Computed values

- MgTi3V5O16 (magnesium titanium vanadium oxide) (#1), (100) surface plane, top layer a half-occupied layer of O, then O and TiVO: r²SCAN work function 5.12 eV
- VH2 (vanadium hydride) (#139), (100) surface plane, top layer a half-occupied layer of VH2, then VH2: r²SCAN work function 3.76 eV
- Pt5SnSi (platinum tin silicide) (#123), (100) surface plane, top layer Pt2Sn, then Pt3Si: r²SCAN work function 4.61 eV
- La3Pd5Si (lanthanum palladium silicide) (#74), (010) surface plane, top layer a half-occupied layer of Pd, then LaPdSi: r²SCAN work function 4.07 eV